Computed values

formula, system, method, remark, mean length of the stretching bonds [Å]
a-SiO2 (4.1 OH/nm²), "band of the Hf-O stretch of OH bonded to Hf (the higher in wavenumber of 2 such; one mode per cell) at the reacting site after the step O-H* + O-Hf(OH)3* → (O)2Hf(OH)2* + H2O (earlier: HfCl4 binds at O-H and loses Cl as HCl, then H2O replaces the grafted group's Cl with OH, releasing HCl (three times)), 1.5 nm² per periodic cell", GGA-PBEsol, "one small patch, and a learned potential made the glass; the product may have lower forms", 1.902